First-principles data

compound, system, theory, remark, result
"loss of one H atom from adsorbed CH₃CH(CH₃)CH(CH₃)CH₃ to the Ru(101̄5) surface, leaving CH₃CH(CH₃)C(CH₃)CH₃* and H*", -, r2SCAN+rVV10//rev-vdW-DF2, the same calculation in rev-vdW-DF2 missed its lab check, Ea from the adsorbed reactant 0.40 eV; apparent activation energy relative to the gas-phase reactant -0.81 eV
the reaction CN* → C* + N* on Si-terminated hexagonal MoSi2(10-11), -, rev-vdW-DF2, this method missed its lab check; the surface itself rearranges; a much lower path may exist, Ea from the adsorbed reactant 2.00 eV
elementary step NH₃* → NH₂* + H* on C₆H₆-covered Mo(110) with 1.1 preadsorbed C₆H₆ per nm², slab area 1.75 × 10⁻¹⁴ cm² per cell, optB88-vdW//rev-vdW-DF2, the same calculation in rev-vdW-DF2 missed its lab check on clean surfaces' barriers, "Ea from the adsorbed reactant 0.83 eV; Ea of the reverse step, with the products adsorbed apart as the reference 1.69 eV"
dissociation of adsorbed CH₃CH₂CH₂CH₂ into CH₃CH₂CH₂CH* and H* on Si-terminated C54 TiSi₂(111), -, optB88-vdW//rev-vdW-DF2, the same calculation in rev-vdW-DF2 missed its lab check, Ea from the adsorbed reactant 0.92 eV
reaction Rh(EtCp)(cod)* → Rh(cod)* + (EtCp)* on Rh(211), "cod: 1,5-cyclooctadiene", optB88-vdW//rev-vdW-DF2, "the same calculation in rev-vdW-DF2 missed its lab check; the barrier may be far too high, as the path may not begin at the reactant's lowest pose", Ea from the adsorbed reactant 0.47 eV; apparent activation energy relative to the gas-phase reactant -2.70 eV
reaction Ir(EtCp)(chd)* → Ir(cyclo[C(CHCH3)CHCHCHCH])(chd)* + H* on Ir(111) precovered with 5.0 O per nm², "1.61 nm² cell, chd: 1,3-cyclohexadiene", optB88-vdW//rev-vdW-DF2, the same calculation in rev-vdW-DF2 missed its lab check on clean surfaces' barriers; an adsorbed state may be short-lived, Ea from the adsorbed reactant 0.79 eV
transfer of one hydrogen atom from adsorbed Mo(NH₂)Br to the Mo/N-terminated β-Mo₂N(001) surface to leave adsorbed Mo(NH)Br, -, r2SCAN+rVV10//rev-vdW-DF2, the same calculation in rev-vdW-DF2 missed its lab check; the program warned about an electronic state, Ea from the adsorbed reactant 1.23 eV